DFT results

[r²SCAN] RhSi (rhodium monosilicide) (No. 62), diffusion of interstitial sulfur, highest-energy saddle for three-dimensional S diffusion, S replacing a Si atom and pushing it out, first shell 5 Rh, 3 Si: closest S-Rh contact = 2.15 angstrom, closest S-Si contact = 2.25 angstrom, d(S–nearest ideal Rh site) = 1.76 angstrom, S jump distance = 2.36 angstrom